Compound  Symmetry  Case  Method  Remark  γ_surf [J m-2]  measured
(11-20)-oriented Si2CGe surface  R3m  thickness t = 10.0 Å  LDA  doubtful: it includes the strain energy of another functional's geometry  0.7  -
strontium aluminum germanide (SrAlGe)  P-6m2  (11-20) surface, thickness t = 10.7 Å  r2SCAN+SOC  -  0.9  -
(11-20)-oriented wurtzite CdSe surface  P6_3mc  thickness t = 10.8 Å  RPBE  doubtful: it includes the strain energy of another functional's geometry  0.1  -
Ag-Sn compound Ag3Sn  Pmmn  (100) surface, thickness t = 9.6 Å  revPBE  doubtful: it includes the strain energy of another functional's geometry  0.3  -
Co-Cu-Sn compound CoCuSn2  P-3m1  (10-10) surface, thickness t = 13.8 Å  RPBE  doubtful: it includes the strain energy of another functional's geometry  1.1  -
(010)-oriented B33 NiZr surface  -  thickness t = 9.9 Å  SevenNet-0 (machine-learned potential)  -  1.5  -
Nb-Mo compound NbMo2  Fmmm  (010) surface, thickness t = 6.8 Å  SevenNet-0 (machine-learned potential)  -  2.5  -
(110)-oriented chalcopyrite InAgSe2 surface  -  thickness t = 13.1 Å  PBE  -  0.3  -
4H-Ag  P63/mmc  (0001) surface, 7.1 Å film  PBE+rVV10L  -  1.0  Ag (Fm-3m): mean surface energy 1.1 J/m²
NiAs-type NiTe  P63/mmc  (11-20) surface, 6.0 Å film  PBEsol  -  0.7  -
(0001)-oriented hcp Hf surface  -  thickness t = 22.7 Å  PBE  -  1.7  -
HfSnO4  Cmmm  (100) surface, 6.8 Å film  MACE-MPA-0 (machine-learned potential)  -  0.8  -
strontium hydride (SrH2)  Fm-3m  (110) surface, thickness t = 8.3 Å  LDA  doubtful: it includes the strain energy of another functional's geometry  0.6  -
GaScO3  C2/m  (001) surface, 11.7 Å film  LDA  doubtful: it includes the strain energy of another functional's geometry  1.7  -
(110)-oriented FeNbSb half-Heusler surface  -  thickness t = 6.3 Å  SevenNet-0 (machine-learned potential)  -  1.4  -
Pt-Ni compound PtNi5  Pmmm  (110) surface, thickness t = 6.3 Å  PBE  -  1.8  -